{"formula": "fluorinated w-ZnO(10-10) (11.9 F/nm²)", "case": "ligand transfer F* + SiF2Cl2 → Cl* + SiF3Cl, which hands Cl to a top Zn atom (originally bonded to 4 F and 1 O), 1.34 nm² cell", "xc": "ωB97M-V//r²SCAN+rVV10", "remark": "not checked against measurements; the surface is metastable, as it has a lower form", "adsorption energy before reaction (negative if bound) [eV]": -0.47, "E_rxn, isolated reactants to isolated products [eV]": -1.07, "reaction energy before product desorption, relative to the separated reactants [eV]": -1.49, "product desorption energy [eV]": 0.42}
{"formula": "diamond-cubic Ge", "sg": "Fd-3m", "case": "Te on Ge's site, charge +1, 1 unpaired electron", "xc": "DFT (PBEsol)", "remark": "from a small supercell, whose images affect the defect strongly", "d_Te–Ge (3 nearest Ge) [Å]": 2.72, "4th shortest Te–Ge interatomic distance [Å]": 2.72}
{"formula": "the gas-phase abstraction Hf(N(CH3)2)4 + CH3 → Hf(CH3NCH2)(N(CH3)2)3 + CH4", "xc": "ωB97X-D3(BJ)", "activation entropy ΔS‡ at 298 K and 1 bar for the doublet pathway from isolated reactants [J/(mol K)]": -126.9, "ZPE(TS) − ΣZPE(isolated reactants) for the doublet path [kJ mol⁻¹]": -2.0}
{"formula": "antipolar orthorhombic (Pbca) ZrO2 with Sn on 6.25% of the cation sites", "case": "clamped to the polar phase's (111) plane at +2% biaxial strain, in its own lowest orientation, one quasi-random Zr30Sn2O64 cell", "xc": "r²SCAN+rVV10", "average Bader charge per Sn atom [e]": 2.58, "average Bader charge per Zr atom [e]": 2.69, "average Bader charge per O atom [e]": -1.34}
{"formula": "amorphous Ga-Zn mixed oxide with a molar Ga-to-Zn ratio of 1:1", "case": "Zn atom (bonded to 4 O; 3.31 Å from the defect) at interstitial H (charge -1; as H on metal; nearest metals Zn at 1.6 Å, Ga at 2.1 Å, Ga at 2.4 Å, Zn at 3.0 Å and Zn at 3.1 Å)", "xc": "r2SCAN meta-GGA", "remark": "not checked against measurements; a learned potential made the glass; usually not the lowest form at this charge; without the cell's charged background, about 0.2 eV higher per unit of positive charge; with the core hole its sign may differ", "initial-state Zn 1s core-level shift (CLS) from the mean Zn binding energy in the defect-free film [eV]": 0.09, "initial-state Zn 1s core-level shift (CLS) from the same atom's binding energy in the pristine structure [eV]": -0.03}
{"formula": "GaN(10-10), with one NH2 on each top Ga and one H on each top N, after adsorbing 1.0 HF per nm²", "case": "0.99 nm² cell", "xc": "r²SCAN+rVV10", "valence band maximum of the slab's upper half relative to vacuum [eV]": -5.61, "E_LUMO − E_vac for the upper half of the slab [eV]": -2.76}
{"formula": "diamond cubic Si", "sg": "Fd-3m", "case": "As on Si's site next to Se on Si's site, charge 0, spin 1/2, about C3v symmetry, nucleus: Se with 3 Si at 2.41 Å, part of the defect, 2.41 Å from the atom with the most spin", "xc": "DD-PBE0 on HSE06 geometries", "remark": "probably depends on the cell's size; the isotropic part lacks core polarization", "isotropic part of the ⁷⁷Se hyperfine interaction [MHz]": 878, "uniaxial hyperfine parameter (A∥ − A_iso)/2 of selenium-77 [MHz]": 10.9}
{"formula": "diffusion of the Si self-interstitial along the coincidence interface of tetragonal MoSi2(110) with Ti-terminated TiN(111)", "case": "matched at 4:9 surface cells, rotated by 0.1°, TiN strained by 0.9% and 0.6%", "xc": "DFT (PBEsol)", "remark": "the same calculation in r2SCAN missed its lab check; an idealized interface", "defect segregation energy with respect to bulk MoSi2 (negative = bound) [eV]": -1.80}
{"formula": "amorphous Ga-Zn mixed oxide with a molar Ga-to-Zn ratio of 5:1", "case": "O atom (bonded to 3 Ga; 3.66 Å from the defect) at an O vacancy (charge +2; the missing O was bonded to 2 Ga and 1 Zn; nearest metals Ga at 1.6 Å, Ga at 2.4 Å, Zn at 2.8 Å, Ga at 3.4 Å and Ga at 3.6 Å)", "xc": "LAK on r²SCAN geometries", "remark": "such values missed their lab check; a learned potential made the glass", "¹⁷O QCC (C_Q) [MHz]": 4.45}
{"formula": "amorphous oxide with a metal composition of In:Ga:Zn = 2:1:3", "case": "In atom (with a share of the trapped electrons; neighbours O at 2.21, 2.22, 2.23, 2.27 and 2.46 Å; nearest metal Ga at 3.02 Å; 5.73 Å from the defect) at an O vacancy holding one H (charge -1; as H on metal; the missing O was bonded to 2 In and 2 Zn; nearest metals Zn at 1.8 Å, Zn at 1.9 Å, In at 2.4 Å, In at 3.1 Å and Zn at 3.5 Å)", "xc": "r2SCAN meta-GGA", "remark": "a learned potential made the glass; the structure isn't a minimum in HSE06; it may ionize in a larger cell; metals trap two of the electrons, and in HSE06 such forms are almost never as stable as charge +1", "excess s-electron population in the atomic sphere over that of the same atom in the absence of the defect": 0.07}
{"formula": "AlH2(N(CH3)2) adsorbed on Al/Cu-terminated θ-CuAl2(101)", "xc": "rev-vdW-DF2", "ZPE change on adsorption [eV]": 0.04, "q_Bader(ads) [e]": -0.31, "ΔΦ upon adsorption (1 adsorbate per 1.41 nm²) [eV]": -0.36, "maximum harmonic vibrational wavenumber of the adsorbate [cm^-1]": 3000}
{"formula": "surface-fluorinated (-111)-oriented monoclinic HfO2 (fluorine areal density 18.3 nm⁻²)", "case": "Mo atom (bonded to O and 4 Cl, and to F of the surface) of intact adsorbed MoOCl4, coverage 0.76 per nm²", "xc": "r²SCAN+rVV10", "remark": "the surface is metastable, as it has a lower form", "r(Mo-O) [Å]": 1.65, "shortest Mo–Cl bond length [Å]": 2.28, "Mo-Cl bond length (max) [Å]": 2.34, "adsorbate–substrate bond distance d(Mo–F) [Å]": 2.46, "height above the topmost non-hydrogen atom of the adsorbate-free surface [Å]": 2.4}